(31$\bar{4}$0)-plane 180° domain wall of wz-AlN, IDB* inversion domain boundary, kinks every 3½ unit cells, wall step by motion of these kinks, biaxial strain of -3% normal to the c axis by r2SCAN+rVV10 (remark: this method missed its lab check) → excess thickness due to the domain wall 3 pm
(21$\bar{3}$0)-plane 180° domain wall of wz-ZnO, IDB* inversion domain boundary, kinks every 2½ unit cells, wall step by motion of these kinks, biaxial strain of -4% normal to the c axis by r2SCAN+rVV10 (remark: this method missed its lab check) → excess thickness due to the domain wall 10 pm
(31$\bar{4}$0)-plane 180° domain wall of wz-ZnS, IDB* inversion domain boundary, kinks every 3½ unit cells, wall step by motion of these kinks, biaxial strain of -2% normal to the c axis by r2SCAN+rVV10 (remark: this method missed its lab check) → excess thickness due to the domain wall 9 pm
(11$\bar{2}$0)-plane 180° domain wall of wz-SiC, armchair 180° wall, a-lattice strained biaxially by -4%, ⊥ P$_s$ by r2SCAN+rVV10 (remark: this method missed its lab check) → excess thickness due to the domain wall 2 pm